HISS run on N_O in a-InGaZnO4, O site originally coordinated by Ga (1.89 Å), Zn (1.95 Å) and In (2.12 Å) (remark: a learned potential made the glass; not checked against measurements, and a related check on crystals missed; one site in one model; includes a lasting rearrangement of the glass) finished: trap depth E_c − E_t (+/-) = 1.35 eV, trap level E_t − E_v (+/-) = 1.94 eV